Be12W (space group I4/mmm), neutral point defect V_W, Be-rich environment, 52 atoms per supercell by DFT (r2SCAN) -> formation enthalpy 1.74 eV
PtNi2Cu3 (space group P-6m2) by DFT (r2SCAN) -> a 2.585 Å, lattice parameter c 12.46 Å, density 11.59 g/cm3, average nearest-neighbor distance 2.501 Å, min. internuclear distance 2.482 Å
alpha-SrSiO3 (space group C2/c), point defect Ba_Sr (site 1 of 2), 1/6 substitution by hybrid DFT (HSE06) -> calculated widest gap in the density of states around E_F 6.341 eV, calculated E_LUMO − E_HOMO 6.341 eV
Sr2Pt4Al3Si (space group C222) by DFT (PBEsol) -> a 6.187 Å, unit cell dimension b 6.200 Å, lattice parameter c 9.924 Å